DFT results

Crystal  Space group  Case  Functional  Surface energy [J/m²]
copper indium telluride (CuInTe2)  Pmn21, No. 31  (100) slab, film thickness 8.8 Å  GGA-PBEsol  0.32